Computed values

Task: estimate the r2SCAN+rVV10//rev-vdW-DF2 result for Si₂H₆ adsorbed on the Ir(211) surface precovered with 12.8 × 10^14 F atoms/cm² (1.09 nm² cell) (remark: the same calculation in rev-vdW-DF2 missed its lab check on clean surfaces; the layer rearranges into a higher form than its reference, and a lower one may exist; a pose with a barely broken bond is lower; an adsorbed state may be short-lived; it may split as it lands).
Answer: adsorption energy ΔE_ads (exothermic negative) -1.60 eV